Computed values

Mn2CoO6 (space group P-31m, no. 162), sheet, 1 layer; r2SCAN+D3(BJ); ionization energy 8.47 eV
Bi2Se2Te, sulfur incorporated on the selenium sublattice (S_Se) (3-fold site) in a sheet, 12.5% S; sX-LDA (remark: doubtful); ionization energy 5.96 eV
Ba2Hf3O8 (space group C2/m, no. 12), (110) surface, 5.7 Å film; HSE; ionization energy 5.84 eV
Cs2SiH6 (space group P-3m1, no. 164), (11-20) surface, 8.6 Å film; GGA-PBEsol; ionization energy 3.76 eV
pyrite-type zinc dioxide, (001) surface, 4.9 Å film; HSE12; ionization energy 6.60 eV
MgZn4Se5 (space group I-4, no. 82), (100) surface, 9.0 Å film; BEEF-vdW; ionization energy 5.91 eV
KNaC2 (space group Pnma, no. 62), (010) surface, 5.4 Å film; DFT-LDA; ionization energy 4.39 eV
silver gallium ditelluride (space group P21/c, no. 14), (010) surface, 8.2 Å film; r²SCAN; ionization energy 5.38 eV